DFT results

At the GFN1-xTB (tight binding) level, In2GaN3 in Cm (-1% biaxial strain in the (010) plane) shows an energy difference ΔE with respect to the unstrained lattice of 1.465 meV per atom and an average in-plane stress (tensile positive) of -1.506 GPa.
According to GGA-PBEsol, orthorhombic-I HfO$_2$ in Pbca, No. 61 (ε$_{biax}$ = +1.6% in the (100) plane) has an average in-plane stress (tensile positive) of 5.330 GPa.
According to GGA-PBE, In$_6$GaSb$_7$ in R3m, No. 160 (+1.6% (0001) biaxial strain, out-of-plane dimension fixed) has a ⟨d$_{NN}$⟩ of 2.861 Å, a shortest center-to-vertex distance in the Ga coordination polyhedron of 2.718 Å and a maximum distance from Ga to its first-shell neighbors of 2.838 Å.
According to GGA-PBE, ErPrMn$_4$Co$_{13}$ in Cm, No. 8 has an atomic volume of 13 Å^3/atom.
According to GGA-PBEsol, WZ InAs (ε$_{biax}$ = +1% in the (0001) plane) has a unit-cell parameter a of 4.331 Å, a cell parameter along the c axis of 7.008 Å, a calculated density of 5.535 g cm⁻³, a ⟨d$_{NN}$⟩ of 2.641 Å, a shortest center-to-vertex distance in the In coordination polyhedron of 2.641 Å and a maximum distance from In to its first-shell neighbors of 2.645 Å. In the lab, unstrained InAs (cubic, F-43m) shows a density of 5.667 g/cm³ (300 K). In the lab, unstrained InAs (wurtzite, P63mc) shows a = 4.274 Å.
At the LDA level, cassiterite (SnO$_2$) (+1.2% shear, axes [001] and [100]) shows an energy difference ΔE with respect to the unstrained lattice of 0.490 meV per atom and a shear stress τ of 1.128 GPa.
At the HSE level, In$_2$GaAlN$_4$ in Pm, No. 6 shows a theoretical minimum vertical band gap of 1.787 eV.
According to GGA-PBEsol, PdNiSi in F$\bar{4}$3m, No. 216 has a calculated density of 7.586 g cm⁻³, a ⟨d$_{NN}$⟩ of 2.395 Å, a unit-cell parameter a of 5.530 Å and an average distance from the Pd site to its 4 nearest neighbors of 2.395 Å.
At the revPBE level, TiVO$_4$ in I4$_1$md, No. 109 shows a magnetic moment of 0.2 μB per atom.
According to PET-OMAD-S (machine-learned potential), CdHgZn$_2$Se$_4$ in P3m1, No. 156 (P3m1-type order, 10% pairs of dissimilar atoms) has a total energy with respect to the P3m1 configuration with 20% unlike-atom pairs of 0.279 meV per atom.
At the r²SCAN level, LaScSi$_2$O$_7$ in C2, No. 5 shows an electron effective mass m* of 2.08 m_0.
At the LDA level, Si$_3$N$_4$ in I$\bar{4}$3d, No. 220 (same cell size and shape as Ge$_3$N$_4$) shows a theoretical minimum vertical band gap of 2.615 eV. Experiment gives unstrained Si3N4 (c (cubic), Fd-3m) a band gap of 4.8 eV.
At the PW91 level, HfZrNb$_2$O$_8$ in Pmm2, No. 25 (ε$_{biax}$ = -1% in the (001) plane) shows an atomic volume of 11 Å^3/atom.
According to MACE-MPA-0 (machine-learned potential), CoNi$_3$ in Cmmm, No. 65 has a bulk modulus of 218 GPa.
According to LDA, GeSb$_4$S$_4$ in P$\bar{3}$m1, No. 164 (remark: without LO-TO splitting) has a top zone-centre optical mode of 266 cm⁻¹.
At the rev-vdW-DF2 level, beta-SnSe in Cmcm (-3% uniaxial strain along [100]) shows a unit-cell parameter a of 4.137 Å, a lattice constant b of 11.78 Å, a cell parameter along the c axis of 4.348 Å, a calculated density of 6.200 g cm⁻³, a ⟨d$_{NN}$⟩ of 2.749 Å and a shortest center-to-vertex distance in the Se coordination polyhedron of 2.749 Å. When unstrained SnSe (Pnma) is measured, the density is 6.13 g/cm³.
At the PBE0 level, wurtzite InN in P6$_3$mc, No. 186 shows a theoretical energy band gap of 1.2 eV. In the lab, it shows a band gap of 0.7 eV (300 K, direct).
According to GGA-PBEsol, TaNbO$_5$ in Pm, No. 6 (+1% [100] uniaxial strain) (remark: doubtful) has an orientationally averaged effective hole mass (harmonic average) of 2.076 m_0.
According to PBE+D3(BJ), C$_5$Si in P3m1, No. 156 has a theoretical energy band gap of 1.2 eV.
According to PET-OMat-S (machine-learned potential), ordered InP$_{0.25}$As$_{0.75}$ in Pmm2, No. 25 (+3.6% (001) biaxial strain, out-of-plane dimension fixed) has a lowest q = 0 optical phonon frequency ν$_{opt}$ (minus sign if imaginary) of 52.52 cm⁻¹.
According to GGA-PBEsol, Rb$_2$Au$_2$I$_5$Cl in Cm, No. 8 has an electron effective mass m* of 0.14 m_0.
According to LDA, PtPd$_3$Ni$_2$Si$_3$ in Amm2, No. 38 (+2% [100] uniaxial strain) has an atomic volume of 13 Å^3/atom.
At the GGA-PBEsol level, SrCaGa$_2$H$_2$F$_8$ in I4/mmm, No. 139 (ε$_{biax}$ = -2% in the (100) plane) (remark: doubtful) shows an orientationally averaged effective hole mass (harmonic average) of 8.486 m_0 and an energy difference ΔE with respect to the unstrained lattice of 6.765 meV per atom.
According to LDA, Hf$_2$ZrCr$_2$N$_5$ in R3m, No. 160 (remark: doubtful: it includes the strain energy of another functional's geometry) has a ΔH$_f$ of -1.5 eV/atom.